Computed values

crystal & space group & system & method & result \\
\hline
ZrCuSi$_2$ & P4/nmm & -3% biaxial strain in (001), no Poisson relaxation & PW91 & N(E) within ~0.2 eV of E$_F$ 0.361 states/eV per atom \\
IrAg$_3$ & Cmmm & at 4 GPa & DFT-r2SCAN & N(E) within ~0.2 eV of E$_F$ 0.571 states/eV per atom; average electron speed at the Fermi level 5.656 10⁵ m/s \\
Ni$_6$In$_2$BiSb & Pmm2 & - & DFT-r2SCAN & N(E) within ~0.2 eV of E$_F$ 0.550 states/eV per atom \\
LaReSbBi & I4/mmm & - & WC & N(E) within ~0.2 eV of E$_F$ 0.770 states/eV per atom \\
CoCuAl$_2$ & P4/mmm & at 5 GPa & LAK & N(E) within ~0.2 eV of E$_F$ 0.427 states/eV per atom \\
HfCoSi$_4$ & Amm2 & - & DFT-PBEsol & N(E) within ~0.2 eV of E$_F$ 0.525 states/eV per atom \\
NbO2 & P42/mnm & on the lattice of TiO2 & DFT-PBEsol & N(E) within ~0.2 eV of E$_F$ 0.583 states/eV per atom \\
Ca4SnAs & I4mm & - & PBE+D3 & N(E) within ~0.2 eV of E$_F$ 0.923 states/eV per atom \\
ordered Sn$_{0.3}$Ge$_{0.4}$Si$_{0.3}$ & Cm & -3% biaxial strain in (001), no Poisson relaxation & DFT (LDA) & N(E) within ~0.2 eV of E$_F$ 0.088 states/eV per atom; energy difference ΔE with respect to the unstrained lattice 23.47 meV atom⁻¹; average in-plane stress (tensile positive) -5.446 GPa \\
Ni$_3$S$_2$ & R32 & - & TPSS & N(E) within ~0.2 eV of E$_F$ 0.413 states/eV per atom \\
SrNi$_2$As$_2$ & I4/mmm & - & DFT-PBEsol & N(E) within ~0.2 eV of E$_F$ 0.642 states/eV per atom \\
SnHgS$_2$ & P4mm & - & DFT (LDA) & N(E) within ~0.2 eV of E$_F$ 0.199 states/eV per atom; average electron speed at the Fermi level 8.578 10⁵ m/s \\
ZrVN$_2$ & P4/mmm & - & WC & N(E) within ~0.2 eV of E$_F$ 0.724 states/eV per atom; average electron speed at the Fermi level 4.059 10⁵ m/s \\
Au$_2$AgSn & C2/m & at 0.5 GPa & DFT-PBEsol & N(E) within ~0.2 eV of E$_F$ 0.274 states/eV per atom; average electron speed at the Fermi level 10.43 10⁵ m/s \\
rock-salt SiC & - & - & DFT-PBEsol & N(E) within ~0.2 eV of E$_F$ 0.139 states/eV per atom; E − E(R3m) 654.5 meV atom⁻¹ \\
CoPt$_2$NiSi$_4$ & Pm & - & revPBE & N(E) within ~0.2 eV of E$_F$ 0.272 states/eV per atom \\